First-principles data

CaBi<sub>2</sub>O<sub>6</sub> (#136), absolute temperature 300 K; r2SCAN; lattice thermal conductivity κ<sub>L</sub>: 8.8 W/m·K; lattice thermal conductivity without isotope scattering: 8.8 W/m·K; κ<sub>ph</sub> with boundary scattering for 100 nm grains: 5.4 W/m·K; lattice thermal diffusivity: 3.7 mm²/s; isochoric heat capacity per unit volume: 2.36 MJ/(m³ K); heat-capacity-weighted phonon–phonon linewidth in per cent of frequency: 1.9
Y<sub>2</sub>BiSb (#166); PBEsol with spin–orbit coupling; temperature coefficient of resistivity at 300 K: 0.35 % per K; 77 K resistivity: 3.8 μΩ·cm; ρ<sub>wire</sub> (8 nm, 300 K, best of three axes): 80 μΩ·cm; 300 K current-weighted mean free path of conduction electrons: 22 nm; Drude scattering time τ at 300 K: 31 fs; electronic thermal conductivity from the Wiedemann–Franz law at 300 K: 33 W/m·K
Cs2AgBiCl6 double perovskite (Fm-3m), holes; r2SCAN with spin–orbit coupling; Seebeck coefficient at 300 K and a carrier concentration of 1e+18 cm⁻³: 521 uV/K; Seebeck coefficient at 300 K and a carrier concentration of 1e+19 cm⁻³: 326 uV/K; Seebeck coefficient at 300 K and a carrier concentration of 1e+20 cm⁻³: 155 uV/K; Seebeck coefficient at 300 K and a carrier concentration of 1e+21 cm⁻³: 31 uV/K
BiScTe<sub>3</sub> (#160), absolute temperature 300 K; r2SCAN+rVV10; a-axis lattice thermal conductivity: 3.0 W/m·K; κ<sub>L</sub> along b: 3.0 W/m·K; κ<sub>L</sub> along c: 0.97 W/m·K
Nd3TaO7 (C2221); HSE06; optical permittivity ε<sub>opt</sub>: 4.08; optical index n: 2.02; birefringence δ: 0.034; reflectivity below the band gap: 0.114; electronic polarizability: 19.5 Å³ per formula unit
NaCuO<sub>2</sub> (#12); r2SCAN with spin–orbit coupling (remark: The undoped crystal's own electrons and holes change the coefficient by 10 μV/K or more up to 10¹⁸ per cm³ at 600 K and up to 10¹⁹ at 900 K, and the second set's often at heavier doping and lower temperature too. Those values, of which some even have their sign reversed, hang on the gap, and on giving electrons and holes the same relaxation time. r2SCAN usually makes a gap too narrow. HSE06 gives these bands a gap of 2.52 eV); conductivity-to-relaxation-time ratio (undoped, most conductive direction, 600 K): 0.0096 ×10¹⁸ per Ω m s; conductivity-to-relaxation-time ratio (undoped, most conductive direction, 900 K): 0.30 ×10¹⁸ per Ω m s; second-largest principal value of intrinsic σ/τ at 600 K: 0.0043 ×10¹⁸ per Ω m s; second-largest principal value of intrinsic σ/τ at 900 K: 0.12 ×10¹⁸ per Ω m s; undoped σ/τ along the least conducting axis at 600 K: 0.0014 ×10¹⁸ per Ω m s; undoped σ/τ along the least conducting axis at 900 K: 0.037 ×10¹⁸ per Ω m s
La3CoAlS7 (P63); r2SCAN; gravimetric heat capacity at constant volume (298 K): 0.376 J/g·K
Mn<sub>2</sub>TiS<sub>4</sub> (#8), absolute temperature 300 K; r2SCAN; κ<sub>L</sub> along a in a single 100 nm grain: 1.1 W/m·K; κ<sub>L</sub> along b in a single 100 nm grain: 2.3 W/m·K; κ<sub>L</sub> along c in a single 100 nm grain: 1.2 W/m·K
ZrPdSi (#62); r2SCAN; rms displacement u<sub>rms</sub> of Zr along [100] at T = 298 K: 0.059 Å; r.m.s. amplitude of vibration of zirconium parallel to the b axis at 298 K: 0.064 Å; rms thermal displacement of Zr atoms parallel to c at 298 K: 0.060 Å; rms displacement u<sub>rms</sub> of Pd along [100] at T = 298 K: 0.067 Å; r.m.s. amplitude of vibration of palladium parallel to the b axis at 298 K: 0.066 Å; rms thermal displacement of Pd atoms parallel to c at 298 K: 0.065 Å
Zr2NiRuBi2 (I-42d); r2SCAN; rms thermal displacement of Bi atoms parallel to c at 298 K: 0.068 Å; u<sub>rms</sub>,⊥c(Bi, 298 K): 0.068 Å
Zr<sub>2</sub>Ni<sub>2</sub>AlSb (#122), negative charge carriers (e⁻); r2SCAN with spin–orbit coupling (remark: The undoped crystal's own electrons and holes change the coefficient by 10 μV/K or more up to 10¹⁸ per cm³ at 600 K and up to 10¹⁹ at 900 K, and the second set's often at heavier doping and lower temperature too. Those values hang on the gap, and on giving electrons and holes the same relaxation time. HSE06 gives these bands a gap of 0.71 eV); Seebeck coefficient at 900 K and a carrier concentration of 1e+18 cm⁻³: -327 uV/K; Seebeck coefficient at 900 K and a carrier concentration of 1e+19 cm⁻³: -386 uV/K; Seebeck coefficient at 900 K and a carrier concentration of 1e+20 cm⁻³: -314 uV/K; Seebeck coefficient at 900 K and a carrier concentration of 1e+21 cm⁻³: -136 uV/K
CaZn(CO<sub>3</sub>)<sub>2</sub> (#148); r2SCAN; rms thermal displacement of O atoms parallel to c at 298 K: 0.116 Å; u<sub>rms</sub>,⊥c(O, 298 K): 0.093 Å